At the HISS level, cubic Ti<sub>3</sub>Ni (Pm-3n, No. 223) shows a density of states N(E) averaged over approximately E<sub>F</sub> ± 0.4 eV of 0.790 states/eV per atom.

At the HSE06 level, a (100)-oriented tetragonal V<sub>7</sub>Si surface (I4/mmm, No. 139) (10.5 Å film) shows a density of states N(E) averaged over approximately E<sub>F</sub> ± 0.2 eV of 0.781 states/eV per atom.

At the HSE06 level, a neutral vacant silicon site in trigonal Mg<sub>6</sub>La<sub>2</sub>Si<sub>3</sub> (P31m, No. 157) (66-atom cell, from the pure elements) (remark: doubtful: it includes the strain energy of another functional's geometry) shows an E<sub>f</sub> of 2.00 eV.

At the WC level, tetragonal ScVAu<sub>4</sub> (P4/mmm, No. 123) shows a density of states N(E) averaged over approximately E<sub>F</sub> ± 0.4 eV of 0.617 states/eV per atom, a spin polarization near E<sub>F</sub> of 45.93 % and a largest local magnetic moment (spin contribution) of 1.895 Bohr magnetons.

At the r²SCAN+SOC level, neutral hydrogen in an interstitial position in monoclinic ordered Cd<sub>0.125</sub>Zn<sub>0.875</sub>Se<sub>0.125</sub>Te<sub>0.875</sub> (Pm, No. 6) (32-atom cell, from the pure elements) (remark: doubtful: it includes the strain energy of another functional's geometry) shows an E<sub>f</sub> of 2.26 eV.

At the HISS level, neutral niobium on the calcium site in monoclinic Ca<sub>2</sub>CrNbO<sub>6</sub> (P2<sub>1</sub>/c, No. 14) (40-atom cell) (remark: not the ground state) shows a computed maximum bandgap in the neighbourhood of the Fermi energy of 2.192 eV, a computed HOMO-LUMO energy gap ΔE<sub>HL</sub> of 1.750 eV, a net spin magnetisation per cell of 13 Bohr magnetons and a largest local magnetic moment (spin contribution) of 2.596 Bohr magnetons.

At the r²SCAN level, a neutral vacant germanium site (site 1 of 3) in cubic Fe<sub>11</sub>Ge<sub>5</sub> (Pm-3m, No. 221) (32-atom cell, Ge-rich) shows an E<sub>f</sub> of -0.70 eV.

According to r²SCAN, the (010) surface of La6SbTe3S2 (C2/m) (6.5 Å film) has a computed band gap of 0.00 eV.

At the MACE-MPA-0 (machine-learned potential) level, trigonal Mn<sub>2</sub>AlO<sub>6</sub> (P-31m, No. 162) shows a C44 of 84.18 GPa, a Poisson's ratio from the Hill-averaged bulk and shear moduli of 0.278, a longitudinal sound speed in the polycrystalline material of 7.750 km/s, a v<sub>t</sub> (polycrystal) of 4.298 km/s and a θ<sub>D</sub> from the mean sound velocity of 674.6 K.

At the r²SCAN level, the (100) surface of RuCoNiAl (I-4m2) (5.4 Å film) shows a computed band gap of 0.00 eV.

At the HSE06 level, a (10-10)-oriented trigonal CoPtCu<sub>4</sub> surface (P-3m1, No. 164) (9.0 Å film) shows a WF of 4.61 eV.

According to r²SCAN, the (110) surface of HfAuAg (P4/mmm) (5.0 Å film) has an average nearest-neighbor distance of 2.830 Å, a film thickness measured between the outermost atomic centers of 2.772 Å and a shortest interatomic contact of 2.797 Å.